r2SCAN+rVV10 predicts that monoclinic C₇H₁₇Br₂MnNO₄ (space group #4) has an electron mass (at 2° from the normal to the ab plane) of 6.7 m_e.
r2SCAN+rVV10 predicts that trigonal CsNaNbBr₆ (space group #163) has an electron mass (in the ab plane) of 3.0 m_e and an electron mass (along c) of 10 m_e.
DFT-r2SCAN predicts that monoclinic Gd₂WO₆ has an electron mass (at 12° from c) of 2.9 m_e, an electron mass (at 12° from the normal to the bc plane) of 9.7 m_e and an electron mass (along b) of 18 m_e.
DFT-r2SCAN predicts that LaBi2O4At (space group P4/mmm) has an electron mass (in the ab plane) of 0.14 m_e and an electron mass (along c) of 0.62 m_e.